Calculated properties

Within DD-PBE0 on HSE06 geometries, a Re<sub>Ti</sub> center in tetragonal strontium titanium oxide [I4/mcm] (charge +2, spin 1/2, about C1 symmetry, nucleus: Ti with 6 O at 1.89 to 2.01 Å, 3.95 Å from the atom with the most spin) (remark: not checked against measurements; some of the distortion may be the host's own) is found to have an e²qQ/h of ⁴⁷Ti of 9.32 MHz.
The reaction AsH2C(CH3)3(g) + CH3* → AsHC(CH3)3* + CH4(g) (exchange with a surface group; the molecule's H atom bonds to the surface group's C atom, and the rest of the molecule stays on the surface) at a surface Ga atom on otherwise clean GaAs(110) (a neighbouring As bears H, 1.35 nm² cell) was studied in transition-state theory on HSE06-D3(BJ)//r2SCAN+rVV10 (remark: not checked against measurements), where its log₁₀ of the first-order rate constant for reaction from the adsorbed state, in s⁻¹, at 400 °C equals 3.3, its log₁₀ of the first-order rate constant for reaction from the adsorbed state, in s⁻¹, at 550 °C equals 4.9 and its log₁₀ of the first-order rate constant for reaction from the adsorbed state, in s⁻¹, at 700 °C equals 6.1.
Within DFT-r2SCAN, C<sub>O</sub>-Sn<sub>Ga</sub> in monoclinic gallia (charge -1, on the O site with 4 Ga at 1.87 to 2.07 Å and the Ga site with 6 O at 1.94 to 2.07 Å) is found to have a Q_O (Bader, single atom at r = 2.6 Å from the defect centre) of -1.32 e, a 4-atom average of the O net atomic charge (Bader) at 3.1 Å from the defect center of -1.31 e, a 2-atom average of the O net atomic charge (Bader) at 3.8 Å from the defect center of -1.31 e and a Q_O (Bader, single atom at r = 3.9 Å from the defect centre) of -1.31 e.
Within DFT-r2SCAN, an O atom (bonded to 3 In and 1 Zn; to 2 In and 1 Zn without the defect; 3.18 Å from the defect) at interstitial H (charge -1; as a hydroxyl; nearest metals Zn at 2.5 Å, In at 2.7 Å, In at 2.9 Å, In at 2.9 Å and In at 3.1 Å) in amorphous In-Zn oxide (In:Zn = 5:1) (remark: such values missed their lab check; a learned potential made the glass; it may ionize in a larger cell; metals trap two of the electrons, and in HSE06 such forms are almost never as stable as charge +1; includes a lasting rearrangement of the glass) is found to have a NQCC C_Q for ¹⁷O of 3.12 MHz and a quadrupole asymmetry parameter η of 0.03.
A Cr<sub>Al</sub> center in wurtzite aluminum nitride [P6<sub>3</sub>mc] (charge +1, spin 1, about C3v symmetry, nucleus: Al with 4 N at 1.88 to 1.93 Å, 3.13 Å from the atom with the most spin, mean of 6 alike) was studied in DFT-HSE06 (remark: the isotropic part lacks core polarization), where its isotropic component of the aluminum-27 hyperfine interaction equals 7.31 MHz and its ²⁷Al dipolar hyperfine coupling b (A<sub>∥</sub> = a<sub>iso</sub> + 2b) equals 0.95 MHz.
Within harmonic transition-state theory on RPBE//rev-vdW-DF2, the CHCC* → CCC* + H* step on the (001) face of Al/Cu-terminated η2-CuAl, indexed with b < c < a is found to have a base-10 logarithm of the forward reaction rate constant in s⁻¹ at 200 °C of -9.9, a base-10 logarithm of the forward reaction rate constant in s⁻¹ at 300 °C of -5.8, a base-10 logarithm of the forward reaction rate constant in s⁻¹ at 400 °C of -3.0 and a base-10 logarithm of the per-site reverse rate constant in s⁻¹ at 300 °C and unit coverages of 6.2.
The band of the umbrella of CH3 bonded to three Ru (one mode per cell) at the reacting site after the step AlMe3 → AlMe2* + Me* on Ru(0001)-(2×2)-O (hcp hollow, 1/4 ML) (1.0 nm² cell) was studied in rev-vdW-DF2 (remark: not checked against measurements; the product may have lower forms), where its I<sub>IR</sub> per cell (E ⊥ surface) equals 6.5 km/mol.
The reaction PH3(g) → PH2* + H* (dissociative adsorption; PH2 goes to the In atom and H to the As atom) at two bonded surface atoms (bare In and bare As) on clean GaAs(110) surface (1.35 nm² cell) was studied in HSE06-D3(BJ)//r2SCAN+rVV10 (remark: r2SCAN+rVV10 missed its lab check on barriers; the adsorbed state is at another site), where its ΔE‡ (from the adsorbed state) equals 1.60 eV.
Within HISS, interstitial hydrogen near the interface of SiO<sub>2</sub> with Si<sub>0.5</sub>Ge<sub>0.5</sub>(001) pseudomorphically strained to Si (0.9 Å into the amorphous SiO2 from interface 2, bonded to 1 O at charge +1, bonded to 1 Si at charge -1) (remark: one site in one model; its rebonding leaves an atom further out short of a bond; the same calculation in HSE06 missed its lab check) is found to have a U_eff = E(q+1) + E(q−1) − 2E(q) at q = 0 of 0.20 eV.
The band of the Si-O stretch of OH bonded to Si (the lower in wavenumber of 2 such; 2 modes per cell) at the reacting site after the step O-H* + SiMe3(OEt) → O-SiMe2(OEt)* + CH4 on amorphous SiO<sub>2</sub> with a surface OH density of 4.1 nm⁻² (1.5 nm² cell) was studied in rev-vdW-DF2 (remark: such values missed their lab check in r2SCAN+rVV10; one small patch, and a learned potential made the glass; the product may have lower forms), where its intensity-weighted ⟨ν̃_harm⟩ equals 925 cm^-1.
An O atom (bonded to 2 Ga and 1 Zn; 2.81 Å from the defect) at interstitial H (charge +1; as a hydroxyl; nearest metals Ga at 2.3 Å, Ga at 2.4 Å, Ga at 2.7 Å, Ga at 3.0 Å and Ga at 3.0 Å) in a-In–Ga–Zn–O with cation ratio In:Ga:Zn = 1:4:1 was studied in DFT-r2SCAN (remark: such values missed their lab check; a learned potential made the glass), where its NQCC C_Q for ¹⁷O equals 3.92 MHz and its quadrupole asymmetry parameter η equals 0.55.
Within RPBE//rev-vdW-DF2, the reaction CH3OH* → CH2OH* + H* on Mo(321) precovered with 2.7 CH2CHCH2 per nm² (1.11 nm² cell) (remark: the layer rearranges into a higher form than its reference, and a lower one may exist; the reactant is unbound in this method, so this means little) is found to have a transition-state energy relative to the adsorbed reactant of 1.02 eV.
An O atom (bonded to 1 Ga and 2 Zn at 1.81 to 1.92 Å) in amorphous Ga-Zn mixed oxide with a molar Ga-to-Zn ratio of 1:2 (defect-free, quenched sample 7) was studied in HSE06 on r2SCAN geometries (remark: such values missed their lab check; a learned potential made the glass), where its NQCC C_Q for ¹⁷O equals 4.51 MHz.
Within DD-PBE0 on HSE06 geometries, Ti on Hf's site next to a vacancy of O in HfSiO4 [I41/amd] (charge +1, spin 1/2, about Cs symmetry, nucleus: Ti with 7 O at 2.02 to 2.50 Å, part of the defect and with the most spin) (remark: not checked against measurements) is found to have an e²qQ/h of ⁴⁷Ti of -36.5 MHz.
B bound to the Si vacancy in MoSi<sub>2</sub> (molybdenum disilicide) [I4/mmm] was studied in PBEsol on rescaled r2SCAN geometries (remark: not checked against measurements), where its log₁₀ c<sub>v</sub> for 50% B trapping at 100 °C (c<sub>v</sub> in vacancies per host atom) equals -40.9, its log₁₀ c<sub>v</sub> for 50% B trapping at 400 °C (c<sub>v</sub> in vacancies per host atom) equals -23.1 and its log₁₀ c<sub>v</sub> for 50% B trapping at 800 °C (c<sub>v</sub> in vacancies per host atom) equals -14.9.
An As atom (bonded to 2 Ga at 2.40 to 2.42 Å and 1 Al at 2.68 Å; 0.0 Å from the defect's centre; 0.7 Å into the GaAs from the interface) at an As dangling bond (backed by two Ga and one Al) (charge -1; 0.7 Å into the GaAs from the interface) in a stack of Al<sub>2</sub>O<sub>3</sub> on the As-terminated (001) face of GaAs was studied in PBEsol ΔSCF on HSE06 geometries (remark: atoms' shifts narrowly missed their lab check; one small model of the interface), where its As 3d binding energy shift with respect to the same atom without the defect equals -0.92 eV, its initial-state component of the As 3d CLS vs. the same atom in the defect-free cell equals -0.69 eV and its final-state contribution to the As 3d core-level shift relative to the same atom without the defect equals -0.23 eV.
An F atom (bonded to Xe, and to Zr of the surface) of intact adsorbed XeF2 on hydroxylated monoclinic ZrO2(-111), with 4.5 bridging OH per nm² (coverage 0.75 per nm²) was studied in r2SCAN ΔSCF on r2SCAN+rVV10 geometries (remark: its lab check passed, but had no case like this; at best metastable, as a reacted form is lower; less sure, as electrons probably drifted into a level that the hole pulls down), where its F 1s binding energy (referenced to the vacuum level of the adsorbate-free surface, calibrated to one measured line) equals 689.89 eV.
A Ga atom (with a share of the trapped electrons; neighbours O at 1.90, 1.93 and 1.95 Å; nearest metal Ga at 2.41 Å; 3.92 Å from the defect) at interstitial H (charge -1; as a hydroxyl; nearest metals Zn at 2.5 Å, Ga at 2.5 Å, Ga at 2.6 Å, Ga at 2.6 Å and Ga at 2.8 Å) in amorphous Ga-Zn mixed oxide with a molar Ga-to-Zn ratio of 5:1 was studied in DFT-r2SCAN (remark: not checked against measurements; a learned potential made the glass; metals trap two of the electrons; without the cell's charged background, about 0.2 eV higher per unit of positive charge; with the core hole its sign may differ), where its initial-state Ga 1s core-level shift (CLS) from the mean Ga binding energy in the defect-free film equals 0.07 eV and its initial-state contribution to the Ga 1s binding energy shift, referenced to the same atom with no defect present equals 0.18 eV.
Within harmonic transition-state theory on RPBE//rev-vdW-DF2, the reaction Al(EtCp)Cl* → AlCl* + (EtCp)* on Al/Ru-terminated RuAl(110) is found to have a base-10 logarithm of the per-site reverse rate constant in s⁻¹ at 300 °C and unit coverages of 7.8.
one gallium atom incorporated on the silicon sublattice of NiSi at 1.6 Å below the Ni/Si-terminated (010) face (axes b < a < c) was studied in BEEF-vdW on rescaled rev-vdW-DF2 geometries (remark: the same calculation in rev-vdW-DF2 missed its lab check on pure metals), where its E<sub>form</sub>(Ga_Si) with respect to GaH<sub>3</sub>(g) − 3/2 H<sub>2</sub>(g) and solid Si equals -0.95 eV and its segregation energy relative to the equivalent site 5.0 Å below the surface (negative if this site is favored) equals 0.11 eV.
A W<sub>Ru</sub> center in Ru<sub>2</sub>Al<sub>3</sub> [I4/mmm] was studied in optB86b-vdW on r2SCAN geometries (remark: not checked against measurements), where its solution energy of W relative to bulk W and bulk Ru equals 2.37 eV.
Within RPBE on rescaled rev-vdW-DF2 geometries, F at a subsurface interstitial site of the Si/Ti-terminated Ti<sub>5</sub>Si<sub>3</sub>(0001) surface (the most weakly bound atom of an adsorbed layer of 10.4 F atoms/nm² (5 per cell), with the others left on the surface, most stable site 2.15 to 4.3 Å deep) (remark: the same calculation in rev-vdW-DF2 missed its lab check on pure metals; reference state: metastable, as a structure with one of the layer's atoms under the surface lies lower) is found to have a ΔE relative to on-surface F of -0.58 eV.
Within r2SCAN+rVV10, a neutral Be atom on In's site in clean InAs(110) surface (1.57 nm² cell) (remark: this method missed its lab check; may include the trapping of the dopant's carrier) is found to have a surface segregation energy referenced to layer 6, negative if favored of 0.05 eV, a ΔE<sub>seg</sub> from layer 6 to layer 2, negative when the atom prefers layer 2 of 0.04 eV, a segregation energy from the 6th to the 3rd atomic layer, negative if favorable of -0.01 eV and an E<sub>seg</sub>(6→4), negative = favourable of -0.02 eV.
Within DD-r2SCAN, a Ni<sub>B</sub> center in zinc-blende boron nitride (net spin 2 μB at charge +1 and 3 μB at charge 0) (remark: such values missed their lab check) is found to have a vertical emission energy for radiative electron capture at charge state +1 of 5.94 eV, an E<sub>opt</sub> (vertical), electron photoionization to the conduction band from charge 0 of 6.63 eV and a vertical hole photoionization energy of the defect in charge state +1 of 0.74 eV.